Simulation summary

Task: estimate the r²SCAN+rVV10 with HSE06 band edges result for P-3m1 PtSe2(0001) on R-3m RbPrSe2(0001) (remark: this method failed a lab check: a barrier's change between two metals on one substrate; 4f levels left out).
Answer: electron barrier 2.44 eV and hole barrier 0.0744 eV